PET-OMat-S+D3(BJ) (machine-learned potential) gives monoclinic Ga₈SeS₇ (Cm) a G_VRH of 23.23 GPa, a Hill Young's modulus EH of 57.34 GPa, a maximum zone-centre phonon frequency ω_max of the modelled cell of 355.6 cm-1, an excess enthalpy over a mechanical mixture of P63/mmc GaSe and P63/mmc GaS of 3.544 meV atom⁻¹ and a Voigt-Reuss-Hill Poisson ratio ν_VRH of 0.234.
PBEsol gives orthorhombic YAuSi(001) surface (Pnma) (3.9 Å film) (remark: doubtful) an electronic DOS in a window of about ±0.2 eV centered on the Fermi energy of 0.552 states/eV per atom.
HSE12 predicts that a (100) film of Pd2Au2Bi (about 14 Å thick (on the ordered crystal's own axes)) has a theoretical band gap of 0.00 eV.
HSEsol predicts that orthorhombic HgNO₃I (Pnma) has a theoretical lowest direct bandgap of 3.497 eV.
HSE12 gives the (100) surface of CoAg3Cu2 (C2/m) (4.1 Å film) a theoretical band gap of 0.00 eV.
PBEsol gives tetragonal YTiIr₂Al (I-4m2) a mean atomic volume of 18.1 Å3/atom.
r2SCAN gives a neutral Ge monovacancy in hexagonal Sn₂GeSi (P6₃mc) (32-atom cell) an electronic DOS in a window of about ±0.4 eV centered on the Fermi energy of 0.256 states/eV per atom.
r2SCAN predicts that cubic NaCaP(110) surface (F-43m) (9.5 Å film) has a CBM depth below vacuum of 2.27 eV.
r2SCAN predicts that monoclinic SrTeH₆ (C2/m) has a theoretical band gap of 1.84 eV.
rVV10 gives a sheet of Hf3Zr2S4Se6 (Cm) (1 layer) a CBM depth below vacuum of 5.21 eV.
HSE06 gives a Mn-for-Co substitution in tetragonal Co₂Pt₃ (I4/mmm) (1 in 10) an electronic DOS in a window of about ±0.4 eV centered on the Fermi energy of 0.317 states/eV per atom, a DOS spin polarization near EF of -25.63 %, a net magnetic moment of the simulation cell (spin only) of 28.8 μ_B and a largest single-site spin moment (m_max) of 4.184 μ_B.
PBEsol+U gives a (110) film of Cs2TlMnCl6 (about 8 Å thick (on the ordered crystal's own axes), with I for the outermost Cl) (remark: doubtful) a work function Φ of 5.59 eV.
r2SCAN+SOC predicts that a neutral Bi monovacancy in cubic Zr₄Bi₃ (I-43d) (28-atom cell) has an electronic DOS in a window of about ±0.4 eV centered on the Fermi energy of 0.735 states/eV per atom.
LDA predicts that monoclinic Mg₂B(010) surface (C2/m) (9.4 Å film) (remark: doubtful: it includes the strain energy of another functional's geometry) has a surface energy γ of 1.42 J/m².
r2SCAN gives the (010) surface of MgHg2Se3 (Imm2) (12.9 Å film) a surface energy γ of 0.20 J/m².
SCAN+rVV10 predicts that a Ru-for-Ag substitution in 2H-AgAlO₂ (1 in 8) has a net magnetic moment of the simulation cell (spin only) of 2.937 μ_B and a largest single-site spin moment (m_max) of 2.263 μ_B.